Computed values

Q: What does r²SCAN+rVV10 give for polar orthorhombic (Pca21) HfO$_2$ with Yb on 18.8% of the cation sites and compensating vacancies on 4.69% of the O sites (cell and ions relaxed to zero stress, single Hf$_{26}$Yb$_6$O$_{61}$ SQS cell) (remark: not checked against measurements; the polar phase is strongly distorted; a more distorted form of the stress-free polar phase is lower)?
A: The lattice constant a is 5.197 Å, the lattice constant b is 5.073 Å and the lattice constant c is 5.120 Å.

Q: What does r²SCAN+rVV10 give for atomic Cl adsorbed on α-quartz SiO2(10-10) with 7.6 vicinal silanols per nm² (coverage 0.76 per nm²)?
A: The net Bader charge on the adsorbate is -0.14 e, the vacuum level shift on adsorption is 0.14 eV and the magnitude of the adsorbate's Hirshfeld spin moment is 0.76 μB.